Computed values

Crystal; Space group; System; Functional; Remark; ΔEf [eV atom⁻¹]
cubic Cs2LiFeCl6; Fm-3m; -; r2SCAN+rVV10; "not the ground state; doubtful: it includes the strain energy of another functional's geometry"; -1.90
rhombohedral Bi2SbTe; R-3m; -; r²SCAN; doubtful: it includes the strain energy of another functional's geometry; -0.02
AgNbSe3; Cmcm; -; HSE06; doubtful: it includes the strain energy of another functional's geometry; -0.66
Tl2SnFCl5; I4mm; -; PBEsol; -; -1.24
Ga3SiCPN2; Pm; -; r²SCAN; -; -0.33
tetragonal Mg5Pd; P4/mmm; -; SG4; doubtful: it includes the strain energy of another functional's geometry; -0.23
monoclinic Mn3FeB3C; Pm; -; r²SCAN; -; -0.22
Ta4ReWMn2; Pmm2; -; r²SCAN; -; -0.18
monoclinic Sn3S3Se2Te; Cm; -; LDA; doubtful: it includes the strain energy of another functional's geometry; -0.32
HfZrTiSiO8; I-4; -; WC; doubtful: it includes the strain energy of another functional's geometry; -3.28
trigonal HfNb7C6Si2; P3m1; -; PBEsol; -; -0.67
SbNbSe4; C2/m; sheet, 1 layer; rev-vdW-DF2; -; -0.41
monoclinic Mg2B; C2/m; -; LDA; doubtful: it includes the strain energy of another functional's geometry; -0.06
La6SbBi2As3; C2; -; PBEsol; -; -1.30
monoclinic SbIn3S6; P2_1/m; -; LDA; doubtful: it includes the strain energy of another functional's geometry; -0.63
tetragonal SnGe4; I4_1/a; -; PBEsol+D3(BJ); doubtful: it includes the strain energy of another functional's geometry; 0.02